Calculated properties

- bond scission of adsorbed SiHCl₂ that gives SiHCl* and Cl* on tungsten (110): optB88-vdW//rev-vdW-DF2 (remark: not checked against measurements) reaction energy (each species adsorbed separately) -0.91 eV
- splitting of Ge(OH)₃-OSiH₃ (model cluster for the oxide of SiGe) at its Ge–O bond with OH⁻ as the etchant in aqueous medium, 3 further explicit waters, etchant at 1 mol/L, associative path: ωB97M-V/SMD//B3LYP-D4 (remark: this method missed its lab check; the change with temperature is unreliable) Gibbs energy barrier at 80 °C (largest rise from the reactants or any minimum reached first) 33.0 kJ/mol, log10 of the Eyring rate per bond in s⁻¹ (80 °C, 1 mol/L of etchant) 8.0